Computed values

r2SCAN+rVV10 run on α-cristobalite SiO2(101) with 4.9 single silanols per nm², band of the symmetric Si-C stretch of CH3 bonded to Si (mixed with the symmetric Si-O stretch of O bonded to two Si; one mode per cell) at the reacting site before the step O-SiMe3* + HfCl4 → O-HfCl3* + SiMe3Cl (earlier: SiMe3(NMe2) binds at O-H and loses NMe2 as HNMe2), 1.6 nm² cell (remark: not checked against measurements; less sure, as it couples to atoms that were held) finished: infrared intensity (per cell, field normal to the surface) = 5.8 km/mol